- Zr2MoRh [P4/mmm, no. 123], neutral missing Mo atom, 32-atom cell: DFT-PBEsol mean density of states in a window of roughly ±0.4 eV centred on E_F 0.884 states/eV per atom
- NbV2Ga2 [P4/mbm, no. 127], neutral missing Ga atom, 30-atom cell: DFT-HSE06 mean density of states in a window of roughly ±0.4 eV centred on E_F 0.514 states/eV per atom
- Zr6IrSb2 [P31m, no. 157], neutral Zr self-interstitial, 27-atom cell: DFT-PBEsol mean density of states in a window of roughly ±0.4 eV centred on E_F 0.752 states/eV per atom
- CrFe2Pt9 [P4/mmm, no. 123]: DFT-r2SCAN mean density of states in a window of roughly ±0.4 eV centred on E_F 0.820 states/eV per atom, DOS spin polarization near E_F 7.38 %, largest single-site spin moment (m_max) 3.604 μB